Computed values

crystal; symmetry; case; theory; result
Ta₂O₅; Pmm2; +0.8% biaxial strain parallel to (001); LDA; "largest Ta–ligand distance in the first coordination shell 2.323 Å; εzz (z normal to the (001) plane) -0.503 %"
SnTi₂TaSe₈; P2/m; under an applied pressure of 4 GPa; r²SCAN+D3(BJ); "largest Ta–ligand distance in the first coordination shell 2.577 Å; relative change in volume ΔV/V0 -8.510 %"